Q: What does DFT-LDA give for NiPt5GeSi5 (space group Pm) (remark: doubtful: it includes the strain energy of another functional's geometry)?
A: The ΔE_mix vs. Pm Ni6GeSi5 and Pm Pt6GeSi5 is 20.74 meV atom⁻¹.